compound	case	theory	remark	result
amorphous In-Ga-Zn-O (In:Ga:Zn = 1:2:1)	Zn atom (bonded to 4 O; to 5 O without the defect; 2.42 Å from the defect) at an O vacancy (charge +2; the missing O was bonded to 1 In, 2 Ga and 1 Zn; nearest metals In at 2.2 Å, Ga at 2.3 Å, Ga at 2.3 Å, Zn at 2.4 Å and Ga at 3.2 Å)	LAK on r²SCAN geometries	such values missed their lab check; a learned potential made the glass; includes a lasting rearrangement of the glass	⁶⁷Zn quadrupole coupling constant (C_Q) -23.5 MHz
a-In-Zn-O (cation ratio In:Zn = 5:1)	Zn atom (bonded to 4 O; 3.05 Å from the defect) at an O vacancy (charge +2; the missing O was bonded to 3 In; nearest metals In at 2.1 Å, In at 2.1 Å, In at 2.7 Å, Zn at 3.0 Å and In at 3.8 Å)	LAK on r²SCAN geometries	such values missed their lab check; a learned potential made the glass	⁶⁷Zn quadrupole coupling constant (C_Q) -22.9 MHz
amorphous Ga-Zn oxide (Ga:Zn = 1:2)	Zn atom (bonded to 4 O; 3.18 Å from the defect) at an O vacancy holding one H (charge -1; as H on metal; the missing O was bonded to 1 Ga and 3 Zn; nearest metals Ga at 1.8 Å, Zn at 2.1 Å, Zn at 2.2 Å, Zn at 2.8 Å and Zn at 3.2 Å)	HSE06 on r²SCAN geometries	such values missed their lab check; a learned potential made the glass; metals trap two of the electrons, and in HSE06 such forms are almost never as stable as charge +1	⁶⁷Zn quadrupole coupling constant (C_Q) -19.9 MHz
amorphous In-Ga-Zn oxide (In:Ga:Zn = 1:3:6)	Zn atom (bonded to 4 O at 1.91 to 2.00 Å), defect-free, quenched sample 6	r²SCAN	such values missed their lab check; a learned potential made the glass; the sign means little, as η is near 1	⁶⁷Zn quadrupole coupling constant (C_Q) -11.8 MHz; electric-field-gradient (EFG) asymmetry η 0.92
a-In-Zn-O (cation ratio In:Zn = 1:3)	Zn atom (bonded to 5 O; 3.00 Å from the defect) at an O vacancy holding one H (charge +1; as H on metal; the missing O was bonded to 1 In and 3 Zn; nearest metals In at 1.8 Å, Zn at 2.1 Å, Zn at 2.2 Å, Zn at 2.2 Å and In at 3.3 Å)	LAK on r²SCAN geometries	such values missed their lab check; a learned potential made the glass	⁶⁷Zn quadrupole coupling constant (C_Q) -15.4 MHz
a-In-Zn-O (cation ratio In:Zn = 1:5)	Zn atom (bonded to 4 O; 3.79 Å from the defect) at interstitial H (charge -1; as H on metal; nearest metals Zn at 1.7 Å, Zn at 1.7 Å, Zn at 1.7 Å, Zn at 3.3 Å and Zn at 3.4 Å)	r²SCAN	such values missed their lab check; a learned potential made the glass; usually not the lowest form at this charge	⁶⁷Zn quadrupole coupling constant (C_Q) 21.9 MHz; electric-field-gradient (EFG) asymmetry η 0.46
amorphous In-Ga-Zn oxide (In:Ga:Zn = 4:1:1)	Zn atom (bonded to 4 O; 3.83 Å from the defect) at an O vacancy (charge 0; the missing O was bonded to 4 In; nearest metals In at 1.6 Å, In at 1.9 Å, In at 2.0 Å, In at 2.7 Å and In at 3.6 Å)	r²SCAN	such values missed their lab check; a learned potential made the glass	⁶⁷Zn quadrupole coupling constant (C_Q) -15.5 MHz; electric-field-gradient (EFG) asymmetry η 0.17
a-In-Zn-O (cation ratio In:Zn = 1:2)	Zn atom (bonded to 4 O at 1.93 to 1.99 Å), no defects, quench #6	r²SCAN	such values missed their lab check; a learned potential made the glass	⁶⁷Zn quadrupole coupling constant (C_Q) 16.5 MHz; electric-field-gradient (EFG) asymmetry η 0.47
amorphous In-Ga-Zn-O (In:Ga:Zn = 2:1:3)	Zn atom (bonded to 4 O; 3.12 Å from the defect) at an O vacancy holding one H (charge -1; as H on metal; the missing O was bonded to 2 In, 1 Ga and 1 Zn; nearest metals In at 2.0 Å, In at 2.2 Å, Zn at 2.5 Å, Ga at 3.0 Å and Zn at 3.1 Å)	r²SCAN	such values missed their lab check; a learned potential made the glass; metals trap two of the electrons, and in HSE06 such forms are almost never as stable as charge +1	⁶⁷Zn quadrupole coupling constant (C_Q) 29.8 MHz; electric-field-gradient (EFG) asymmetry η 0.81
amorphous In-Ga-Zn-O (In:Ga:Zn = 1:1:2)	Zn atom (bonded to 5 O; 3.20 Å from the defect) at an O vacancy with one H 2.2 Å away (charge -1; as H on metal; the missing O was bonded to 2 Ga and 1 Zn; the metals nearest to the vacant site are Ga at 1.6 Å, Zn at 1.7 Å, Ga at 2.7 Å, Zn at 3.1 Å and Zn at 3.2 Å)	LAK on r²SCAN geometries	such values missed their lab check; a learned potential made the glass; metals trap two of the electrons, and in HSE06 such forms are almost never as stable as charge +1; includes a lasting rearrangement of the glass; the sign means little, as η is near 1	⁶⁷Zn quadrupole coupling constant (C_Q) -30.4 MHz
amorphous Ga-Zn oxide (Ga:Zn = 1:5)	Zn atom (bonded to 4 O; 2.36 Å from the defect) at an O vacancy holding two H (charge 0; as two H on metals; the missing O was bonded to 4 Zn; nearest metals Zn at 2.0 Å, Zn at 2.1 Å, Zn at 2.4 Å, Zn at 2.8 Å and Zn at 2.9 Å)	r²SCAN	such values missed their lab check; a learned potential made the glass; includes a lasting rearrangement of the glass	⁶⁷Zn quadrupole coupling constant (C_Q) 37.7 MHz; electric-field-gradient (EFG) asymmetry η 0.29
amorphous In-Ga-Zn-O (In:Ga:Zn = 3:1:1)	Zn atom (bonded to 3 O; 3.97 Å from the defect) at an O vacancy holding one H (charge +1; as H on metal; the missing O was bonded to 2 In and 2 Zn; nearest metals Zn at 1.9 Å, Zn at 1.9 Å, In at 2.1 Å, In at 2.5 Å and Zn at 3.7 Å)	r²SCAN	such values missed their lab check; a learned potential made the glass	⁶⁷Zn quadrupole coupling constant (C_Q) 51.9 MHz; electric-field-gradient (EFG) asymmetry η 0.33
amorphous In-Ga-Zn-O (In:Ga:Zn = 5:1:6)	Zn atom (bonded to 4 O at 2.00 to 2.07 Å), no defects, quench #5	HSE06 on r²SCAN geometries	such values missed their lab check; a learned potential made the glass	⁶⁷Zn quadrupole coupling constant (C_Q) 32.0 MHz
a-Ga-Zn-O (cation ratio Ga:Zn = 1:1)	Zn atom (bonded to 4 O at 1.89 to 2.05 Å) (the higher in coupling of 2 such), no defects, quench #3	HSE06 on r²SCAN geometries	such values missed their lab check; a learned potential made the glass; the sign means little, as η is near 1	⁶⁷Zn quadrupole coupling constant (C_Q) -22.2 MHz
amorphous In-Ga-Zn oxide (In:Ga:Zn = 2:1:2)	Zn atom (neighbours O at 1.88, 1.92, 2.00 and 2.06 Å; nearest metal Zn at 3.00 Å; 3.07 Å from the defect) at interstitial H (charge +1; as a hydroxyl; nearest metals Zn at 2.3 Å, Ga at 2.5 Å, Zn at 2.5 Å, In at 2.7 Å and Ga at 2.9 Å)	r²SCAN	such values missed their lab check; a learned potential made the glass	⁶⁷Zn quadrupole coupling constant (C_Q) -24.4 MHz; electric-field-gradient (EFG) asymmetry η 0.69
underdense amorphous InGaZnO4 of density 5.24 g/cm³	Zn atom (bonded to 4 O; 3.95 Å from the defect) at interstitial H (charge +1; as a hydroxyl; nearest metals Zn at 2.5 Å, Zn at 2.6 Å, Ga at 3.3 Å, Zn at 3.4 Å and In at 3.4 Å)	HSE06 on r²SCAN geometries	such values missed their lab check; a learned potential made the glass; includes a lasting rearrangement of the glass	⁶⁷Zn quadrupole coupling constant (C_Q) -23.3 MHz